{"formula": "In5GaS8", "sg": "I-4, tetragonal", "case": "6 GPa", "xc": "LDA", "calculated E_gap [eV]": 0.00}
{"formula": "Rh2In2Sn", "sg": "P-3m1, trigonal", "xc": "HSE", "lowest Γ-point phonon frequency excluding acoustic modes (imaginary reported as negative) [cm^-1]": 113.5}
{"formula": "Ta4CP2N", "sg": "P-3m1", "case": "on the lattice of V4CP2N", "xc": "GGA-PBEsol", "ab-plane electron-phonon resistivity at room temperature [uOhm cm]": 27.87, "phonon-limited resistivity along the c axis at room temperature [uOhm cm]": 16.82, "total EPC strength λ": 0.887, "mean free path of electrons at room temperature [nm]": 4.724}
{"formula": "half-Heusler TaIrSn", "xc": "AM05", "hole eff. mass (directional harmonic avg.) [mₑ]": 0.686}
{"formula": "ScV2B6", "sg": "P6/mmm, hexagonal", "xc": "LAK", "DOS within ~0.2 eV of EF [states/eV per atom]": 0.301}
{"formula": "Ca2Rh", "sg": "Fm-3m, cubic", "xc": "PET-OMAD-S (machine-learned potential)", "lowest Γ-point phonon frequency excluding acoustic modes (imaginary reported as negative) [cm^-1]": 133.9}
{"formula": "Mn4SSe3", "sg": "Cm, monoclinic", "xc": "MACE-MPA-0 (machine-learned potential)", "remark": "not the ground state", "lowest Γ-point phonon frequency excluding acoustic modes (imaginary reported as negative) [cm^-1]": 43.68}
{"formula": "CaRhSiN", "sg": "P4/nmm, tetragonal", "xc": "MS-PBEl", "calculated E_gap [eV]": 0.00}